Calculations on an O atom (bonded to 2 In and 1 Ga; 3.45 Å from the defect) at interstitial H (charge -1; as H on metal; nearest metals Ga at 1.6 Å, In at 2.8 Å, In at 3.1 Å, In at 3.3 Å and Ga at 3.3 Å) in a-In–Ga–Zn–O with cation ratio In:Ga:Zn = 4:1:1 with r²SCAN (remark: not checked against measurements; a learned potential made the glass; usually not the lowest form at this charge; without the cell's charged background, about 0.2 eV higher per unit of positive charge; with the core hole its sign may differ) yield an initial-state ΔBE(O 1s) vs. the O mean in the defect-free film of 0.29 eV and a change in the atom's initial-state O 1s binding energy on introducing the defect of -0.03 eV.
With r²SCAN, we obtain for an O atom (bonded to 3 Ga; to 1 In and 3 Ga without the defect; 3.64 Å from the defect) at an O vacancy (charge 0; the missing O was bonded to 1 In and 2 Ga; nearest metals In at 1.4 Å, Ga at 1.5 Å, Ga at 2.5 Å, In at 3.4 Å and Ga at 3.6 Å) in amorphous In-Ga-O with In:Ga = 1:5 (remark: not checked against measurements; a learned potential made the glass; with the core hole its sign may differ) an initial-state ΔBE(O 1s) vs. the O mean in the defect-free film of 0.40 eV and a change in the atom's initial-state O 1s binding energy on introducing the defect of -0.19 eV.
Calculations on an O atom (bonded to 3 Ga; 3.11 Å from the defect) at interstitial H (charge +1; as a hydroxyl; nearest metals Ga at 2.4 Å, Ga at 2.5 Å, Ga at 2.9 Å, Ga at 3.0 Å and Ga at 3.0 Å) in amorphous Ga-Zn-O with Ga:Zn = 5:1 with r²SCAN (remark: not checked against measurements; a learned potential made the glass; without the cell's charged background, about 0.2 eV higher per unit of positive charge; with the core hole its sign may differ) yield an initial-state ΔBE(O 1s) vs. the O mean in the defect-free film of -0.63 eV and a change in the atom's initial-state O 1s binding energy on introducing the defect of -0.27 eV.
Calculations on an O atom (neighbours Ga at 1.83 Å (which has 4 O), Zn at 1.98 Å (5 O), Zn at 2.02 Å (4 O), In at 2.24 Å (6 O); 2.24 Å from the defect) at an O vacancy (charge +2; the missing O was bonded to 2 Ga and 2 Zn; nearest metals Ga at 2.1 Å, Zn at 2.2 Å, Zn at 2.3 Å, Ga at 2.4 Å and In at 3.4 Å) in a-InGaZnO4 (cooling rate 3 K/ps) with r²SCAN (remark: not checked against measurements; a learned potential made the glass; without the cell's charged background, about 0.2 eV higher per unit of positive charge; with the core hole its sign may differ) yield an initial-state ΔBE(O 1s) vs. the O mean in the defect-free film of 0.03 eV and a change in the atom's initial-state O 1s binding energy on introducing the defect of 0.94 eV.
Calculations on an O atom (bonded to 5 Zn; to 4 Zn without the defect; 2.93 Å from the defect) at an O vacancy holding one H (charge +1; as H on metal; the missing O was bonded to 5 Zn; nearest metals Zn at 1.9 Å, Zn at 2.0 Å, Zn at 2.1 Å, Zn at 2.4 Å and Zn at 2.5 Å) in amorphous In-Zn-O with In:Zn = 1:2 with r²SCAN (remark: not checked against measurements; a learned potential made the glass; without the cell's charged background, about 0.2 eV higher per unit of positive charge; with the core hole its sign may differ) yield an initial-state ΔBE(O 1s) vs. the O mean in the defect-free film of -0.12 eV and a change in the atom's initial-state O 1s binding energy on introducing the defect of 0.04 eV.
Calculations on an O atom (bonded to 3 Ga; 2.99 Å from the defect) at an O vacancy (charge 0; the missing O was bonded to 2 Ga and 1 Zn; nearest metals Zn at 1.3 Å, Ga at 1.6 Å, Ga at 2.8 Å, Ga at 3.2 Å and Ga at 3.5 Å) in amorphous Ga-Zn-O with Ga:Zn = 2:1 with r²SCAN (remark: not checked against measurements; a learned potential made the glass; includes a lasting rearrangement of the glass; with the core hole its sign may differ) yield an initial-state ΔBE(O 1s) vs. the O mean in the defect-free film of -0.01 eV and a change in the atom's initial-state O 1s binding energy on introducing the defect of -0.34 eV.
Calculations on an O atom (bonded to 1 In and 3 Ga; 3.11 Å from the defect) at interstitial H (charge +1; as a hydroxyl; nearest metals In at 2.5 Å, In at 2.5 Å, In at 2.7 Å, Ga at 2.7 Å and Ga at 2.7 Å) in amorphous In-Ga-O with In:Ga = 1:2 with r²SCAN (remark: not checked against measurements; a learned potential made the glass; without the cell's charged background, about 0.2 eV higher per unit of positive charge; with the core hole its sign may differ) yield an initial-state ΔBE(O 1s) vs. the O mean in the defect-free film of 0.29 eV and a change in the atom's initial-state O 1s binding energy on introducing the defect of 0.23 eV.
With r²SCAN, we obtain for an O atom (bonded to 3 Ga and 1 Zn; to 2 Ga and 1 Zn without the defect; 2.47 Å from the defect) at an O vacancy holding one H (charge -1; as H on metal; the missing O was bonded to 2 Ga and 1 Zn; nearest metals Zn at 1.7 Å, Ga at 1.9 Å, Zn at 2.5 Å, Zn at 3.0 Å and Ga at 3.1 Å) in amorphous Ga-Zn-O with Ga:Zn = 1:1 (remark: not checked against measurements; a learned potential made the glass; metals trap two of the electrons; includes a lasting rearrangement of the glass; without the cell's charged background, about 0.2 eV higher per unit of positive charge; with the core hole its sign may differ) an initial-state ΔBE(O 1s) vs. the O mean in the defect-free film of 0.36 eV and a change in the atom's initial-state O 1s binding energy on introducing the defect of 0.46 eV.
With r²SCAN, we obtain for an O atom (bonded to 1 Ga and 3 Zn; 3.01 Å from the defect) at an O vacancy (charge 0; the missing O was bonded to 1 Ga and 2 Zn; nearest metals Ga at 1.5 Å, Zn at 1.5 Å, Zn at 2.1 Å, Ga at 3.2 Å and Zn at 3.4 Å) in amorphous Ga-Zn-O with Ga:Zn = 1:2 (remark: not checked against measurements; a learned potential made the glass; with the core hole its sign may differ) an initial-state ΔBE(O 1s) vs. the O mean in the defect-free film of 0.27 eV and a change in the atom's initial-state O 1s binding energy on introducing the defect of -0.13 eV.
With r²SCAN, we obtain for an O atom (bonded to 2 In, 1 Ga and 1 Zn; 3.07 Å from the defect) at an O vacancy (charge 0; the missing O was bonded to 1 In, 1 Ga and 1 Zn; nearest metals Zn at 2.1 Å, In at 2.3 Å, Ga at 2.5 Å, Ga at 2.6 Å and Zn at 3.2 Å) in amorphous In-Ga-Zn oxide (In:Ga:Zn = 3:2:1) (remark: not checked against measurements; a learned potential made the glass; with the core hole its sign may differ) an initial-state ΔBE(O 1s) vs. the O mean in the defect-free film of 0.06 eV and a change in the atom's initial-state O 1s binding energy on introducing the defect of 0.09 eV.
Calculations on an O atom (bonded to 4 In; 3.60 Å from the defect) at interstitial H (charge +1; as a hydroxyl; nearest metals Zn at 2.4 Å, In at 2.6 Å, In at 2.7 Å, In at 3.0 Å and In at 3.1 Å) in amorphous In-Zn-O with In:Zn = 5:1 with r²SCAN (remark: not checked against measurements; a learned potential made the glass; without the cell's charged background, about 0.2 eV higher per unit of positive charge; with the core hole its sign may differ) yield an initial-state ΔBE(O 1s) vs. the O mean in the defect-free film of 0.01 eV and a change in the atom's initial-state O 1s binding energy on introducing the defect of 0.07 eV.
Calculations on an O atom (bonded to 2 In and 2 Zn; 2.12 Å from the defect) at an O vacancy holding one H (charge -1; as H on metal; the missing O was bonded to 3 In and 1 Zn; nearest metals In at 1.6 Å, In at 2.0 Å, Zn at 2.3 Å, In at 2.7 Å and In at 3.6 Å) in amorphous In-Zn-O with In:Zn = 1:3 with r²SCAN (remark: not checked against measurements; a learned potential made the glass; it may ionize in a larger cell; metals trap two of the electrons, and in HSE06 such forms are almost never as stable as charge +1; without the cell's charged background, about 0.2 eV higher per unit of positive charge; with the core hole its sign may differ) yield an initial-state ΔBE(O 1s) vs. the O mean in the defect-free film of -0.02 eV and a change in the atom's initial-state O 1s binding energy on introducing the defect of 0.22 eV.
Calculations on an O atom (bonded to 2 Ga and 1 Zn; 3.09 Å from the defect) at interstitial H (charge -1; as a hydroxyl; nearest metals Ga at 2.5 Å, Ga at 2.5 Å, Ga at 2.8 Å, In at 2.8 Å and In at 3.0 Å) in a-In–Ga–Zn–O with cation ratio In:Ga:Zn = 1:2:1 with r²SCAN (remark: not checked against measurements; a learned potential made the glass; it may ionize in a larger cell; metals trap two of the electrons, and in HSE06 such forms are almost never as stable as charge +1; includes a lasting rearrangement of the glass; without the cell's charged background, about 0.2 eV higher per unit of positive charge; with the core hole its sign may differ) yield an initial-state ΔBE(O 1s) vs. the O mean in the defect-free film of -0.27 eV and a change in the atom's initial-state O 1s binding energy on introducing the defect of 0.17 eV.